Calculated properties

Crystal; Symmetry; System; Method; Remark; Result; measured
SnGeSb4Te8; C2/m; +2% biaxial strain in the (100) plane; rev-vdW-DF2; -; "strain energy 5.152 meV per atom; average in-plane stress (tensile positive) 1.280 GPa"; -
O₅Ta₂; #65; -; DFT (PBE); -; largest O–ligand distance in the first coordination shell 2.226 Å; -
Al₃As₄Ga; #6; -; DFT (PBE); -; "cell length a 6.662 Å; b 4.055 Å; length of lattice vector c 7.012 Å; mass density 3.947 g cm⁻³; mean NN distance 2.482 Å; β angle of the conventional unit cell 90.02 degrees"; -
I₆LiNaO₁₆; #81; under 2.5 GPa pressure; DFT (PBE); doubtful; directional harmonic mean hole mass ⟨1/m_h*⟩⁻¹ 1.792 m₀; -
HfZrGe2O8; I-4m2; -1.5% biaxial strain in the (001) plane; DFT (PBEsol); -; ε(0) 14.3; -
CuNaO₂; #123; -; DFT (PBEsol); -; theoretical energy gap 0.00 eV; -
In₂STe; #69; uniaxial [001] strain of -0.8%; PET-MAD-S 1.6 (machine-learned potential); -; average volume per atom 29.8 Å^3/atom; -
Co4TiGeO8; Cm; -; PBE+U; -; "cell length a 10.34 Å; b 5.979 Å; length of lattice vector c 5.964 Å; β angle of the conventional unit cell 125.1 degrees"; -
TiCoSi; Pnma; +1.5% uniaxial strain along [010]; DFT (PBE); -; average volume per atom 13.1 Å^3/atom; -
Hf3ZrO8; Amm2; +2% uniaxial strain along [001]; DFT (PBEsol); -; ε(0) 78.7; -
HfO₂; #152; -; DFT (PBEsol); -; theoretical energy gap 4.54 eV; HfO2 (monoclinic, P21/c): band gap 6.0 eV (approximate)
As₄CdHgMg₄; #6; -; DFT (PBEsol); -; average volume per atom 21.4 Å^3/atom; -